1. SnGeSeTe (Pmm2, no. 25), under biaxial strain of -0.75% in the (001) plane: PET-MAD-S 1.6 (machine-learned potential) (remark: without LO-TO splitting) highest zone-center phonon frequency 171 cm⁻¹
2. NaLiTaNbO6 (R3, no. 146): MACE-MPA-0 (machine-learned potential) elastic constant C44 47.74 GPa, Poisson's ratio (Hill average) 0.244, longitudinal speed of sound in a polycrystal 5.438 km/s, transverse speed of sound in a polycrystal 3.166 km/s, elastic Debye temperature 458.7 K